Simulation summary

Compound; Symmetry; Case; Functional; Remark; Result
ZnHg2SnTe4; P-4m2; -; HSE06; -; "mass per unit volume 6.303 g/cc; average nearest-neighbor distance 2.821 angstrom; unit cell dimension a 4.593 angstrom; c-axis lattice parameter 13.68 angstrom; average nearest-neighbor distance at the 4-coordinate Sn site 3.094 angstrom"
TiHf2SiO8; P2/m; at 3 GPa; MS-B86bl; doubtful; electron effective mass m* 1.29 mₑ
dolomite CaMgC2O6; R-3; +1.6% uniaxial strain along [11-20], other dimensions held; rev-vdW-DF2; -; "energy relative to the unstrained structure 1.494 meV atom⁻¹; axial stress under uniaxial loading (tensile positive) 3.063 GPa"
PdRhTi6; Pm-3; -; HSE12s; -; volume 16 Å³ per atom
CuCo4Ti; F-43m; -; GGA-PBEsol; -; "DOS within ~0.2 eV of EF 1.358 states/eV per atom; spin polarisation near the Fermi level -61.53 %; maximum site-projected spin moment 1.086 μB"
UPdCu4; F-43m; -; GGA-PBEsol; -; volume 14 Å³ per atom
GaPt4Fe3; Pmmm; -; HISS; -; calculated energy gap 0.0 eV
Al3CuCo2; P4/mmm; -0.75% biaxial strain in the (100) plane; AM05; -; "DOS within ~0.2 eV of EF 0.421 states/eV per atom; energy relative to the unstrained structure 1.200 meV atom⁻¹; average in-plane normal stress (+ tensile, − compressive) -2.138 GPa"